Q: What does rev-vdW-DF2 give for the reaction MoCl4* + Zn* → MoCl3* + ZnCl* on Mo(110) precovered with 14.3 Zn per nm² (1.12 nm² cell) (remark: this method missed its lab check on clean surfaces' barriers; the clean surface's value is doubtful)?
A: The coverage-induced shift of the transition-state energy from its clean-surface value, both relative to the gas phase is 4.20 eV.

Q: What does r2SCAN+rVV10 give for an α-In2Se3-type monolayer of Ga2Se3 at the transition state of uniform reversal with its dipole opposite to the polar form's (the polar form is taken with its fourfold metal below and sixfold above, in an applied vertical field D/ε0, positive upward, atoms held fixed) (remark: not checked against measurements)?
A: The energy difference E − E(polar) under a 2 V/nm external field is 16.76 meV per 5-atom cell.

Task: estimate the LAK on r2SCAN geometries result for an O atom (bonded to 1 In, 1 Ga and 1 Zn at 1.88 to 2.22 Å) in low-density amorphous InGaZnO4 (5.24 g/cm³) (quenched structure 1, no defects) (remark: such values missed their lab check; a learned potential made the glass; the sign means little, as η is near 1).
Answer: electric quadrupole coupling constant C_Q of the O-17 nucleus -5.01 MHz

Q: What does PBEsol give for m-phase ZrO2 (P21/c) containing aluminum at 12.5% and tantalum at 12.5% of all cations (cell and ions relaxed to zero stress, single Zr24Al4Ta4O64 SQS cell) (remark: not checked against measurements)?
A: The mean high-frequency relative permittivity is 5.23.

Task: estimate the LAK on r2SCAN geometries result for a Ga atom (bonded to 4 O; 3.43 Å from the defect) at an O vacancy holding one H (charge -1; as H on metal; the missing O was bonded to 1 In and 2 Ga; nearest metals Ga at 1.7 Å, In at 1.8 Å, Ga at 2.3 Å, Ga at 3.2 Å and Ga at 3.3 Å) in a-In–Ga–Zn–O with cation ratio In:Ga:Zn = 1:4:1 (remark: such values missed their lab check; a learned potential made the glass; metals trap two of the electrons, and in HSE06 such forms are almost never as stable as charge +1).
Answer: ⁷¹Ga C_Q 8.8 MHz

Q: What does PBEsol with a finer k-mesh on r2SCAN+rVV10 geometries give for a zero-bias MIM junction of FE Hf0.5Zr0.5O2(001) (Pca2_1) with W(110) on both sides (abrupt-interface single-domain slab with 8 cation planes, ordered cation arrangement, film lattice imposed in plane on bcc W, zero of polarization at cubic fluorite, 1/6 O inserted at the top interface per topmost cation, P toward the bottom electrode) (remark: not checked against measurements; includes any change in the interface's reconstruction)?
A: The uncorrected change in energy on oxygen uptake by the stoichiometric interface, with O2 at 0 K as reference is -3.84 eV per O added.

Task: estimate the RPBE//r2SCAN+rVV10 result for the reaction B2H6(g) → BH3* + BH3(g) (dissociative adsorption) at two neighbouring top atoms (bare Si and bare Si) on otherwise H-terminated Si(111) (in-plane supercell area 1.15 nm²) (remark: r2SCAN+rVV10 missed its lab check on barriers; a lower path may exist; the products lie above the transition state; the saddle covers only part of the step).
Answer: activation energy with respect to the adsorbed reactant 0.22 eV, transition state energy with respect to the isolated reactants 0.35 eV and effective energy barrier including the desorption step (largest climb from any state to any later state) 0.85 eV

Task: estimate the ωB97X-D3(BJ) result for gaseous SnH2(thf)⁻ (doublet, in loosely held pieces, anion of: dihydrido(tetrahydrofuran)tin).
Answer: Hirshfeld charge on Sn -0.50 e and Hirshfeld spin population ρ_spin(Sn) 0.91